Computed values

crystal	functional	result
MgPd(110)/ZrS₃(001) junction	r2SCAN+rVV10	closest atomic contact across the interface 2.45 Å; potential step due to the interface dipole -0.626 eV
Pm-3m CoGa(110) on I222 Ag2BaSnSe4(001), fit 2	r2SCAN+rVV10	closest atomic contact across the interface 2.34 Å; potential step due to the interface dipole 0.119 eV
MgSe/MgSe0.9375Te0.0625 on MgSe(001)	HSE06 with spin–orbit coupling	ΔEc (second layer relative to the first layer) -0.0180 eV; ΔEv (first layer relative to the second layer) -0.315 eV; theoretical band gap Eg of the first layer 3.52 eV; theoretical band gap Eg of the second layer 3.19 eV
LiCoO₂(0001)/ferroelectric orthorhombic HfO₂(110) heterostructure, coincidence cell 2	r2SCAN+rVV10 with HSE06 band edges	ΔEv (film relative to the substrate) 1.11 eV; ΔEc (film relative to the substrate) -0.678 eV